H_i in a-In-Sb-O (In:Sb = 5:1); DD-PBE0 (remark: a learned potential made the glass; not checked against measurements); standard deviation among sites of the lowest single-hop oxygen-to-oxygen proton hopping barrier, charge state +1: 0.20 eV